{"compound": "monoclinic FeCo2Pt6Ni3", "space_group": "C2/m, monoclinic", "method": "optB88-vdW", "remark": "doubtful: it includes the strain energy of another functional's geometry", "enthalpy of mixing ΔH_mix from the P4/mmm end members FePt2Ni and CoPt2Ni [meV per atom]": 3.464}